Simulation summary

We ran GGA-PBEsol on a sheet of InS (+2.4% uniaxial strain along a shortest lattice vector, other dimensions held) and found that its ionization potential is 6.32 eV.

When a two-dimensional crystal of HgGeBr6 is calculated with r²SCAN, the ionization potential is 7.16 eV.